DFT results

compound, space group, method, result
BiGa₂Se₄, No. 126, r2SCAN+rVV10, Bi RMS displacement per axis at 298 K 0.115 Å; Ga RMS displacement per axis at 298 K 0.111 Å; Se RMS displacement per axis at 298 K 0.111 Å
hexagonal close-packed lutetium, -, r2SCAN, Lu RMS displacement per axis at 298 K 0.089 Å
lithium hexahydroaluminate, No. 148, r2SCAN, Li RMS displacement per axis at 298 K 0.133 Å; Al RMS displacement per axis at 298 K 0.095 Å; H RMS displacement per axis at 298 K 0.159 Å
Sr₂CrOsO₆, No. 148, r2SCAN+U, Sr RMS displacement per axis at 298 K 0.079 Å; Cr RMS displacement per axis at 298 K 0.053 Å; Os RMS displacement per axis at 298 K 0.047 Å; O RMS displacement per axis at 298 K 0.088 Å